Computed values

compound & system & theory & remark & result \\
\hline
clean copper (111) surface & reaction AlMe2(OiPr) → C5H12AlO* + H* (by C-H scission; AlMe2(OiPr) = isopropoxodimethylaluminium) at a full inhibitor layer of acetic acid (bound by AcOH → C2H3O2* + ½ H2; 6.7 per nm²), less one molecule per cell,, 1.48 nm² supercell & r2SCAN+rVV10 & the inhibitors move aside, over an unknown barrier & transition-state Bader charge of the reacting Cu atom 0.22 e; transition-state Bader charge of the reacting C atom -0.86 e; transition-state Bader charge of the reacting H atom -0.14 e \\
Cu$_2$O(100) slab with 5.6 bridge-bonded OH per nm² (native Cu oxide model) & reaction Ru(tmm)(CO)3 → C7H5O3Ru* + H* (by C-H scission; Ru(tmm)(CO)3 = tricarbonyl(trimethylenemethane)ruthenium), 1.43 nm² supercell & r2SCAN+rVV10 & - & transition-state Bader charge of the reacting Cu atom 0.54 e; transition-state Bader charge of the reacting O atom -1.19 e; transition-state Bader charge of the reacting C atom -0.49 e; transition-state Bader charge of the reacting H atom 0.45 e \\